## Al2Ag2S3Te (C2, monoclinic), under uniaxial strain of -0.8% in the [001] direction
MS-PBEl results
E_strain: 0.196 meV per atom
longitudinal stress in uniaxial tension (+) or compression (−): -0.306 GPa

## Ni2Ca5Sr3S12 (R32, rhombohedral), (11-20) biaxial strain, ε = -0.8%
DFT-PBEsol results
E_strain: 0.913 meV per atom
⟨σ∥⟩ (tension positive): -0.773 GPa

## AuV2 (C2/m, monoclinic), under biaxial strain of +1% in the (100) plane, other dimensions fixed
SevenNet-0 (machine-learned potential) results
E_strain: 3.291 meV per atom
⟨σ∥⟩ (tension positive): 3.406 GPa

## Cu4AgCo3 (Cm, monoclinic), +3.38% shear, axes [100] and [010]
EAM (force field) results
E_strain: 1.375 meV per atom
τ: 1.038 GPa

## Cd5Mg2Te7 (R3m, rhombohedral), (0001) biaxial strain, ε = +2.25%
PET-MAD-S 1.6 (machine-learned potential) results
E_strain: 6.608 meV per atom
⟨σ∥⟩ (tension positive): 1.387 GPa

## 27H-silicon carbide, under biaxial strain of +1% in the (0001) plane, other dimensions fixed
Tersoff (force field) results
E_strain: 3.756 meV per atom
⟨σ∥⟩ (tension positive): 6.018 GPa

## Ni2RuCdC (P4/mmm, tetragonal), uniaxial [100] strain of +4.5%, laterally clamped
MACE-MPA-0 (machine-learned potential) results
E_strain: 15.82 meV per atom
longitudinal stress in uniaxial tension (+) or compression (−): 8.574 GPa

## GaIn4Sb5 (I-4, tetragonal), +6.75% shear, axes [001] and [100]
DFT-r2SCAN results
E_strain: 14.73 meV per atom
τ: 2.090 GPa

## Cu2BaO2 (I41/amd, tetragonal), under uniaxial strain of +1% in the [001] direction
optB88-vdW results
E_strain: 0.588 meV per atom
longitudinal stress in uniaxial tension (+) or compression (−): 1.119 GPa

## stannite-type SnCdCu2Te4, under uniaxial strain of +3% in the [100] direction
DFT-r2SCAN results
E_strain: 3.005 meV per atom
longitudinal stress in uniaxial tension (+) or compression (−): 1.120 GPa

## ZnCo3Mn5Nb3 (P3m1, trigonal), under uniaxial strain of -0.75% in the [0001] direction
PET-OMat-S (machine-learned potential) results
E_strain: 0.481 meV per atom
longitudinal stress in uniaxial tension (+) or compression (−): -1.689 GPa

## GaIn3N3Sb (P3m1, trigonal), under uniaxial strain of +0.5% in the [0001] direction
GFN1-xTB (tight binding) results
remark: doubtful: this method may have relaxed the cell to another structure than the given one
E_strain: 0.241 meV per atom
longitudinal stress in uniaxial tension (+) or compression (−): 0.733 GPa